Simulation summary

- Au4InBi (R3): r2SCAN volume 21 Å³ per atom
- C (Fd-3m), +2% biaxial strain in the (001) plane: CHGNet 0.3.0 (machine-learned potential) lowest optical phonon at the zone centre (negative if imaginary) 1049 cm⁻¹